strontium silver oxide (SrAg6O4) (Pnna), (111)-oriented surface by r²SCAN → E_surf 0.79 J m-2